Calculated properties

compound & symmetry & functional & theoretical onset above band gap [eV] & onset of direct absorption at 10 per μm [eV] & direct absorption at 589 nm [per μm] & efficiency of an ideal solar cell 0.5 μm thick by direct absorption [%] \\
\hline
monoclinic H$_{2}$PbS$_{2}$ & Pm & r²SCAN shifted to the HSE06 gap & 0.18 & 2.87 & 0.00 & 17.1 \\
triclinic Bi$_{2}$CaO$_{9}$Sr$_{3}$ & P$\bar{1}$ & r²SCAN shifted to the HSE06 gap & 0.35 & 3.05 & 0.00 & 9.8 \\